Simulation summary

compound, symmetry, system, method, remark, result
MgZnO2, Cmmm, "N substituting for O (site 3 of 4), 1 in 12", AM05, doubtful: it includes the strain energy of another functional's geometry, substitution energy 4.56 eV
Ag3Cu intermetallic, "P4/nmm, No. 129", "(100) surface, film 4.3 angstroms in thickness", DFT (LDA), -, density of states within about 0.2 eV of the Fermi level 0.268 states/eV per atom
HfVO4, P2/c, "neutral O vacancy (4-fold site), 24-atom cell, from the pure elements", DFT-PBEsol, -, formation energy 4.83 eV
Sc2Se (scandium selenide), "P6_3/mmc, No. 194", "(10-10) surface, film 9.2 angstroms in thickness", HSE12s, doubtful: it includes the strain energy of another functional's geometry, surface energy 1.15 J/m2